Simulation summary

We ran PBEsol on the intermetallic Pd2Au2Ag3(100) surface [No. 12] (thickness t = 8.8 Å) and found that its surface energy is 1.59 J/m2.

We ran HSE03 on Ca3TlN [Pm-3m] and found that its density of states within about 0.4 eV of the Fermi level is 0.577 states/eV per atom.

When the intermetallic Sr2Au(001) surface [No. 58] (thickness t = 4.5 Å) is calculated with r2SCAN+SOC, the density of states within about 0.2 eV of the Fermi level is 0.815 states/eV per atom.

When a Si substitutional on Ga (5-fold site) in intermetallic La2Pt4NiGa3 [No. 21] (substituted fraction x = 1/9) is calculated with r2SCAN+SOC (remark: doubtful: it includes the strain energy of another functional's geometry), the substitution energy is -0.52 eV.

When a (001) film of intermetallic Pd4Au3 (~10 Å thick ({110} of the parent cubic lattice), outermost Pd replaced by Ni) is calculated with r²SCAN, the net moment is 0.35 μB/atom.

When the (110) surface of Pt5Pd3 [P4/mmm] (3.9 Å film) is calculated with HSE06, the computed band gap is 0.00 eV.

When a neutral O vacancy (site 1 of 4) in zirconium vanadium oxide (ZrVO4) [No. 12] (supercell size: 36 atoms, reference: pure elements) is calculated with HSE06, the defect formation energy is 4.98 eV.

When InGeGaTe3 [No. 156] is calculated with MACE-MPA-0 (machine-learned potential), the energy of formation is -0.22 eV/atom.

We ran MS-B86bl on the CdC4N2H4Cl2(100) surface [No. 12] (thickness t = 11.5 Å) (remark: doubtful: it includes the strain energy of another functional's geometry) and found that its surface energy is -0.01 J/m2.

When Mg2Cd2S3Se [No. 123] is calculated with PBEsol, the volume is 19.4 Å³/atom.

When intermetallic Ru3GaAl2 [No. 65] is calculated with PBEsol, the density of states within about 0.4 eV of the Fermi level is 0.761 states/eV per atom.

When a neutral Zr vacancy (site 4 of 4) in hafnium zirconium titanium nitride (Hf2Zr4TiN7) [No. 8] (supercell of 42 atoms) is calculated with BEEF-vdW, the density of states within about 0.4 eV of the Fermi level is 0.325 states/eV per atom.

We ran PBEsol on Ge6SiC [No. 1] and found that its lattice constant a is 3.753 Å, its lattice constant b is 6.562 Å and its lattice constant c is 6.588 Å.

When the intermetallic Fe3Al5(110) surface [No. 123] (thickness t = 4.1 Å) is calculated with PBEsol, the density of states within about 0.2 eV of the Fermi level is 0.689 states/eV per atom, the spin polarisation near the Fermi level is -57.51 % and the largest spin moment on one atom is 2.015 μB.

When a N substitutional on B in CaB12Sn [No. 225] (substituted fraction x = 1/48) is calculated with r²SCAN, the lattice constant a is 8.321 Å, the mean distance from the doped site to its 5 nearest neighbours is 1.682 Å and the change in volume per atom is -0.440 %.

When the Sc4SiSe3(100) surface [No. 139] (thickness t = 13.5 Å) is calculated with LDA, the density of states within about 0.2 eV of the Fermi level is 0.476 states/eV per atom.

We ran r²SCAN on the Hf5C4N(100) surface [No. 12] (thickness t = 9.4 Å) and found that its mean distance to the nearest neighbour is 2.160 Å, its distance between the film's outermost nuclei is 8.055 Å and its shortest distance between two atoms is 2.077 Å.

We ran r²SCAN on Cr2Nb2C3Si [No. 156] and found that its density of states within about 0.4 eV of the Fermi level is 0.424 states/eV per atom, its spin polarisation near the Fermi level is 25.65 % and its largest spin moment on one atom is 2.192 μB.

We ran r2SCAN+D3(BJ) on an I substitutional on Te (site 1 of 2) in Hg5S2Te3 [No. 22] (substituted fraction x = 1/9) and found that its substitution energy is -0.02 eV.

When the (110) surface of MnNiSn [F-43m] (8.2 Å film) is calculated with HSE06, the computed band gap is 0.00 eV.

When a neutral O self-interstitial in LaTaN2O [No. 57] (supercell size: 40 atoms, reference: pure elements) is calculated with SevenNet-0 (machine-learned potential), the defect formation energy is -0.13 eV.

We ran PBEsol+SOC on a (0001) film of intermetallic Co3Pd (slab thickness of about 8 Å) and found that its density of states within about 0.2 eV of the Fermi level is 0.777 states/eV per atom, its largest spin moment on one atom is 1.795 μB and its largest orbital moment on one atom, in size is 0.083 μB.

We ran r2SCAN+D3(BJ) on hafnium zirconium niobium sulfide (Hf2ZrNb2S10) [No. 156] and found that its lattice constant a is 3.539 Å and its lattice constant c is 29.30 Å.

When calcium cobalt carbide (CaCoC) [No. 129] is calculated with SevenNet-0 (machine-learned potential), the volume is 16.4 Å³/atom.